At the r²SCAN+U and HSE06 level, NiCu2F6 (space group No. 12) shows a static dielectric constant of 5.7.